First-principles data

We ran rVV10 on InAl4AgSe8 (space group No. 111) (remark: doubtful: it includes the strain energy of another functional's geometry) and found that its energy of mixing from AgIn5Se8 and AgAl5Se8 in the P-42m structure is 0.777 meV/atom.